Calculated properties

PdPt3Ni4Ge2Si2 (I4mm) was studied in r²SCAN+rVV10, where its formation energy from the elements equals -0.53 eV atom⁻¹.